DFT results

With transition-state theory on r2SCAN+rVV10, we obtain for RuO4 adsorbed on a full inhibitor layer of hexafluoroacetylacetone (enol) (bound by Hhfac → C5HO2F6* + ½ H2; 2.5 per nm²) on clean Ru(0001) surface (cell footprint 1.57 nm²) (remark: not checked against measurements; it binds more strongly between the inhibitors; with estimated vibrations) an activation energy of non-dissociative desorption at 250 °C (Arrhenius) of 0.28 eV, a lg(A/s⁻¹) for desorption of the undissociated molecule, T = 250 °C of 15.4, a log10 of the rate constant for non-dissociative desorption in s⁻¹ at 150 °C of 12.0, a log10 of the rate constant for non-dissociative desorption in s⁻¹ at 250 °C of 12.7 and a log10 of the rate constant for non-dissociative desorption in s⁻¹ at 350 °C of 13.1.
Calculations on tricarbonyl(trimethylenemethane)ruthenium adsorbed on a full inhibitor layer of butanethiol (bound by BuSH + OH* → C4H9S* + H2O; 2.7 per nm²) on a-TiO₂ (4.1 OH/nm²) (cell footprint 1.46 nm²) with transition-state theory on rev-vdW-DF2//r2SCAN+rVV10 (remark: not checked against measurements; one patch of a glass that a learned potential made; with estimated vibrations) yield an activation energy of non-dissociative desorption at 250 °C (Arrhenius) of 0.54 eV, a log10 of the rate constant for non-dissociative desorption in s⁻¹ at 150 °C of 11.1 and a log10 of the rate constant for non-dissociative desorption in s⁻¹ at 250 °C of 12.3.
With transition-state theory on optB88-vdW//r2SCAN+rVV10, we obtain for tricarbonyl(cycloheptatriene)molybdenum adsorbed on a full inhibitor layer of acetic acid (bound by AcOH + OH* → C2H3O2* + H2O; 3.4 per nm²) on a-SiO₂ (4.1 OH/nm²) (cell footprint 1.45 nm²) (remark: not checked against measurements; one patch of a glass that a learned potential made; the slab has a lower form; with estimated vibrations) an activation energy of non-dissociative desorption at 250 °C (Arrhenius) of 0.84 eV, a log10 of the rate constant for non-dissociative desorption in s⁻¹ at 150 °C of 7.9, a log10 of the rate constant for non-dissociative desorption in s⁻¹ at 250 °C of 9.8 and a log10 of the rate constant for non-dissociative desorption in s⁻¹ at 350 °C of 11.1.
Calculations on MoCl5 adsorbed on a full inhibitor layer of bis(dimethylamino)dimethylsilane (bound by SiMe2(NMe2)2 + H* → SiC4H12N* + C2H7N; 1.7 per nm²) on a-HfO₂ (6.7 OH/nm²) (cell footprint 1.19 nm²) with transition-state theory on optB88-vdW//r2SCAN+rVV10 (remark: not checked against measurements; one patch of a glass that a learned potential made; with estimated vibrations) yield an activation energy of non-dissociative desorption at 400 °C (Arrhenius) of 0.76 eV, a log10 of the rate constant for non-dissociative desorption in s⁻¹ at 250 °C of 9.2, a log10 of the rate constant for non-dissociative desorption in s⁻¹ at 400 °C of 10.9 and a log10 of the rate constant for non-dissociative desorption in s⁻¹ at 550 °C of 11.9.
With transition-state theory on r2SCAN+rVV10, we obtain for RuO4 adsorbed on a full inhibitor layer of 1,2,4-triazole (bound by triazole + NH2* → C2H2N3* + NH3; 3.4 per nm²) on non-crystalline Si₃N₄ with 4.3 surface NH₂ and 4.3 surface NH per square nanometer (cell footprint 1.16 nm²) (remark: not checked against measurements; one patch of a glass that a learned potential made; the slab has a lower form; with estimated vibrations) an activation energy of non-dissociative desorption at 250 °C (Arrhenius) of 0.57 eV, a lg(A/s⁻¹) for desorption of the undissociated molecule, T = 250 °C of 15.4, a log10 of the rate constant for non-dissociative desorption in s⁻¹ at 150 °C of 8.6, a log10 of the rate constant for non-dissociative desorption in s⁻¹ at 250 °C of 9.9 and a log10 of the rate constant for non-dissociative desorption in s⁻¹ at 350 °C of 10.8.
Calculations on CF3C2H4SH adsorbed on clean W(110) surface (cell footprint 1.13 nm²) with transition-state theory on r2SCAN+rVV10 yield an activation energy of non-dissociative desorption at 250 °C (Arrhenius) of 1.92 eV, a lg(A/s⁻¹) for desorption of the undissociated molecule, T = 250 °C of 18.7, a log10 of the rate constant for non-dissociative desorption in s⁻¹ at 150 °C of -4.2, a log10 of the rate constant for non-dissociative desorption in s⁻¹ at 250 °C of 0.2, a log10 of the rate constant for non-dissociative desorption in s⁻¹ at 350 °C of 3.1 and a log10 of the rate constant for non-dissociative desorption in s⁻¹ at 450 °C of 5.2.
Calculations on tricarbonyl(trimethylenemethane)ruthenium adsorbed on a full inhibitor layer of butylphosphonic acid (bound by BuPO3H2 + OH* → PC4H10O3* + H2O; 4.5 per nm²), less one molecule per cell, on hydroxylated m-ZrO₂(1̄11) with 4.5 × 10¹⁴ bridging OH/cm² (cell footprint 1.33 nm²) with transition-state theory on ωB97M-V//r2SCAN+rVV10 (remark: not checked against measurements; the reference layer relaxed to a lower form; with estimated vibrations) yield an activation energy of non-dissociative desorption at 250 °C (Arrhenius) of 0.55 eV, a log10 of the rate constant for non-dissociative desorption in s⁻¹ at 150 °C of 11.0, a log10 of the rate constant for non-dissociative desorption in s⁻¹ at 250 °C of 12.3 and a log10 of the rate constant for non-dissociative desorption in s⁻¹ at 350 °C of 13.1.
Calculations on tetrakis(dimethylamido)molybdenum adsorbed on a full inhibitor layer of acetic acid (bound by AcOH → C2H3O* + O* + ½ H2; 3.9 per nm²) on clean Mo(110) surface (cell footprint 1.54 nm²) with transition-state theory on optB88-vdW//r2SCAN+rVV10 (remark: not checked against measurements; the adsorbed precursor is ionized, so this holds only at about one per cell; with estimated vibrations) yield an activation energy of non-dissociative desorption at 250 °C (Arrhenius) of 1.27 eV, a log10 of the rate constant for non-dissociative desorption in s⁻¹ at 150 °C of 3.5, a log10 of the rate constant for non-dissociative desorption in s⁻¹ at 250 °C of 6.4 and a log10 of the rate constant for non-dissociative desorption in s⁻¹ at 350 °C of 8.4.
Calculations on MoO2Cl2 adsorbed on a full inhibitor layer of CF3COOH (bound by CF3COOH + OH* → C2O2F3* + H2O; 3.6 per nm²) on a-Al₂O₃ (7.2 OH/nm²) (cell footprint 1.11 nm²) with transition-state theory on HSE06-D3(BJ)//r2SCAN+rVV10 (remark: not checked against measurements; one patch of a glass that a learned potential made; the slab has a lower form; with estimated vibrations) yield an activation energy of non-dissociative desorption at 400 °C (Arrhenius) of 0.69 eV, a log10 of the rate constant for non-dissociative desorption in s⁻¹ at 250 °C of 11.1 and a log10 of the rate constant for non-dissociative desorption in s⁻¹ at 400 °C of 12.6.
With transition-state theory on optB88-vdW//r2SCAN+rVV10, we obtain for tricarbonyl(trimethylenemethane)ruthenium adsorbed on a full inhibitor layer of bis(dimethylamino)dimethylsilane (bound by SiMe2(NMe2)2 → SiC4H12N* + C2H6N*; 1.1 per nm²), less one molecule per cell, on TiN (100), bare (cell footprint 1.78 nm²) (remark: not checked against measurements; its electronic state is in doubt; the adsorbed precursor has a lower state, perhaps behind a barrier; with estimated vibrations) an activation energy of non-dissociative desorption at 250 °C (Arrhenius) of 0.97 eV, a log10 of the rate constant for non-dissociative desorption in s⁻¹ at 150 °C of 8.2, a log10 of the rate constant for non-dissociative desorption in s⁻¹ at 250 °C of 10.4 and a log10 of the rate constant for non-dissociative desorption in s⁻¹ at 350 °C of 11.8.
Calculations on tetrakis(dimethylamido)hafnium adsorbed on a full inhibitor layer of aniline (bound by aniline + OH* → C6H6N* + H2O; 2.7 per nm²), less one molecule per cell, on amorphous MoO₃ slab with a surface OH density of 4.1 per nm², modeling the native oxide on molybdenum (cell footprint 1.46 nm²) with transition-state theory on optB88-vdW//r2SCAN+rVV10 (remark: not checked against measurements; one patch of a glass that a learned potential made; with estimated vibrations) yield an activation energy of non-dissociative desorption at 250 °C (Arrhenius) of 1.81 eV, a log10 of the rate constant for non-dissociative desorption in s⁻¹ at 150 °C of -1.2, a log10 of the rate constant for non-dissociative desorption in s⁻¹ at 250 °C of 2.9 and a log10 of the rate constant for non-dissociative desorption in s⁻¹ at 350 °C of 5.7.
With transition-state theory on optB88-vdW//r2SCAN+rVV10, we obtain for bis(cyclopentadienyl)ruthenium adsorbed on a full inhibitor layer of acetylacetone (enol) (bound by Hacac → C5H7O2* + ½ H2; 2.7 per nm²), less one molecule per cell, on bare Cu(111) (1.48 nm² cell) (remark: not checked against measurements; with estimated vibrations) an activation energy of non-dissociative desorption at 250 °C (Arrhenius) of 1.01 eV, a log10 of the rate constant for non-dissociative desorption in s⁻¹ at 150 °C of 4.3, a log10 of the rate constant for non-dissociative desorption in s⁻¹ at 250 °C of 6.6 and a log10 of the rate constant for non-dissociative desorption in s⁻¹ at 350 °C of 8.1.
With transition-state theory on rev-vdW-DF2//r2SCAN+rVV10, we obtain for bis(cyclopentadienyl)dimethylhafnium adsorbed on bare C54-TiSi2(001) (1.57 nm² cell) (remark: not checked against measurements; a lower, reacted state exists; the slab has a lower form) an activation energy of non-dissociative desorption at 250 °C (Arrhenius) of 1.27 eV, a log10 of the rate constant for non-dissociative desorption in s⁻¹ at 150 °C of 2.7, a log10 of the rate constant for non-dissociative desorption in s⁻¹ at 250 °C of 5.6, a log10 of the rate constant for non-dissociative desorption in s⁻¹ at 350 °C of 7.5 and a log10 of the rate constant for non-dissociative desorption in s⁻¹ at 450 °C of 8.9.
With transition-state theory on r2SCAN+rVV10, we obtain for MoO2Cl2 adsorbed on a full inhibitor layer of ethanol (bound by EtOH + OH* → C2H5O* + H2O; 4.7 per nm²) on a-Ta₂O₅ (4.7 OH/nm²) (cell footprint 1.27 nm²) (remark: not checked against measurements; one patch of a glass that a learned potential made; the slab has a lower form; with estimated vibrations) an activation energy of non-dissociative desorption at 400 °C (Arrhenius) of 0.87 eV, a lg(A/s⁻¹) for desorption of the undissociated molecule, T = 400 °C of 18.8, a log10 of the rate constant for non-dissociative desorption in s⁻¹ at 250 °C of 10.4 and a log10 of the rate constant for non-dissociative desorption in s⁻¹ at 400 °C of 12.3.
Calculations on MoCl5 adsorbed on a full inhibitor layer of butanethiol (bound by BuSH + OH* → C4H9S* + H2O; 5.7 per nm²), less one molecule per cell, on Co native oxide surface model: wurtzite CoO(0001), 5.7 OH/nm², all bridging (cell footprint 1.40 nm²) with transition-state theory on r2SCAN+rVV10 (remark: not checked against measurements; it binds more strongly between the inhibitors; its electronic state is in doubt; rates may be too high at low temperature; the adsorbed precursor has a lower state, perhaps behind a barrier; the adsorbed precursor is ionized, so this holds only at about one per cell; with estimated vibrations) yield an activation energy of non-dissociative desorption at 400 °C (Arrhenius) of 0.93 eV, a lg(A/s⁻¹) for desorption of the undissociated molecule, T = 400 °C of 16.4, a log10 of the rate constant for non-dissociative desorption in s⁻¹ at 250 °C of 7.4, a log10 of the rate constant for non-dissociative desorption in s⁻¹ at 400 °C of 9.4 and a log10 of the rate constant for non-dissociative desorption in s⁻¹ at 550 °C of 10.6.
With transition-state theory on rev-vdW-DF2//r2SCAN+rVV10, we obtain for B2H6 adsorbed on a-Si₂N₂O (NH₂: 1.7 nm⁻², OH: 3.4 nm⁻², NH: 3.4 nm⁻²) (cell footprint 1.18 nm²) (remark: not checked against measurements; one patch of a glass that a learned potential made; the slab has a lower form) an activation energy of non-dissociative desorption at 250 °C (Arrhenius) of 0.23 eV, a log10 of the rate constant for non-dissociative desorption in s⁻¹ at 150 °C of 12.1, a log10 of the rate constant for non-dissociative desorption in s⁻¹ at 250 °C of 12.6 and a log10 of the rate constant for non-dissociative desorption in s⁻¹ at 350 °C of 13.0.
Calculations on methylsilane adsorbed on adsorbate-free Si₀.₅Ge₀.₅(100) with p(2×2) dimer buckling (cell footprint 1.22 nm²) with transition-state theory on HSE06-D3(BJ)//r2SCAN+rVV10 (remark: not checked against measurements; one random arrangement of the alloy) yield an activation energy of non-dissociative desorption at 250 °C (Arrhenius) of 0.65 eV, a log10 of the rate constant for non-dissociative desorption in s⁻¹ at 150 °C of 7.9, a log10 of the rate constant for non-dissociative desorption in s⁻¹ at 250 °C of 9.4, a log10 of the rate constant for non-dissociative desorption in s⁻¹ at 350 °C of 10.4 and a log10 of the rate constant for non-dissociative desorption in s⁻¹ at 450 °C of 11.1.
With transition-state theory on rev-vdW-DF2//r2SCAN+rVV10, we obtain for MoOCl4 adsorbed on clean Ir(111) surface (cell footprint 1.02 nm²) (remark: this method missed its lab check on desorption; a lower, reacted state exists; the adsorbed molecule has a nearly broken bond) an activation energy of non-dissociative desorption at 250 °C (Arrhenius) of 2.68 eV, a log10 of the rate constant for non-dissociative desorption in s⁻¹ at 150 °C of -13.9, a log10 of the rate constant for non-dissociative desorption in s⁻¹ at 250 °C of -7.8, a log10 of the rate constant for non-dissociative desorption in s⁻¹ at 350 °C of -3.6 and a log10 of the rate constant for non-dissociative desorption in s⁻¹ at 450 °C of -0.7.
Calculations on bis(ethylcyclopentadienyl)ruthenium adsorbed on a full inhibitor layer of trimethoxy(propyl)silane (bound by Si(nPr)(OMe)3 + H* → SiC5H13O2* + CH4O; 2.0 per nm²) on a-WO₃ with 4.1 OH/nm² (W native oxide model) (cell footprint 1.46 nm²) with transition-state theory on HSE06-D3(BJ)//r2SCAN+rVV10 (remark: not checked against measurements; one patch of a glass that a learned potential made; with estimated vibrations) yield an activation energy of non-dissociative desorption at 250 °C (Arrhenius) of 0.76 eV, a log10 of the rate constant for non-dissociative desorption in s⁻¹ at 150 °C of 9.1, a log10 of the rate constant for non-dissociative desorption in s⁻¹ at 250 °C of 10.9 and a log10 of the rate constant for non-dissociative desorption in s⁻¹ at 350 °C of 12.0.